DD-RSH-CAM run on In2GaAl3As6 (P3m1), neutral Al vacancy defect (site 1 of 3), simulation box of 36 atoms finished: calculated width of the largest electronic gap close to E_F = 0.347 eV, calculated HOMO-LUMO gap = 0.000 eV, highest spin moment of any atom = 0.076 Bohr magnetons
PET-OMAD-S (machine-learned potential) run on YSc2In2N5 (I4/mmm), (110)-oriented surface, slab thickness = 4.6 Å finished: surface energy γ = 0.97 J m⁻²
r²SCAN run on MnNi2Cu (I4/mmm), (100)-oriented surface, slab thickness = 5.4 Å finished: net spin moment = 1.29 μB/atom
r²SCAN-L run on ZrPd6In (P4/mmm), Sc substituting for Zr, 1 in 4 (remark: doubtful: it includes the strain energy of another functional's geometry) finished: substitutional energy = 0.07 eV
r²SCAN run on Sr2ZnAsBi (P21/m), neutral Zn-on-Bi antisite, 30-atom cell, from the pure elements finished: energy of formation = 2.39 eV
r²SCAN run on Cu2GeS3 (copper germanium sulfide) (Imm2), Si-for-Cu substitution, 10% Si-doped finished: density of states within about 0.4 eV of the Fermi energy = 0.167 states/eV per atom
r²SCAN run on Sr2Ni4GeSi (P-3m1) finished: density of states within about 0.2 eV of the Fermi energy = 0.576 states/eV per atom
r²SCAN run on ZrTiPdIn (P4mm) finished: unit-cell edge length a = 3.053 Å, unit-cell edge length c = 7.993 Å, D_calc = 8.030 g/cm^3, mean nearest-neighbor separation = 2.837 Å, min. internuclear distance = 2.700 Å
rev-vdW-DF2 run on Ca2HgSn (Fm-3m), (110)-oriented surface, slab thickness = 16.0 Å (remark: doubtful: it includes the strain energy of another functional's geometry) finished: surface energy γ = 0.73 J m⁻²
r²SCAN run on Ru2Ga (P21/m) finished: calculated bandgap = 0.00 eV
r²SCAN run on MnBi2FeO6 (R-3) finished: unit-cell edge length a = 5.647 Å, unit-cell edge length c = 12.97 Å, D_calc = 8.692 g/cm^3, mean nearest-neighbor separation = 2.037 Å, mean interatomic distance between bismuth and its 6 nearest neighbouring atoms = 2.401 Å
r²SCAN run on AgAlO2 (Pna21), Nb substituting for Ag, 1 in 8 finished: unit-cell edge length a = 5.343 Å, b lattice parameter = 7.067 Å, unit-cell edge length c = 5.420 Å, ⟨d_NN⟩ (dopant site, 4-fold coordination) = 2.254 Å, relative change in volume per atom = 0.482 %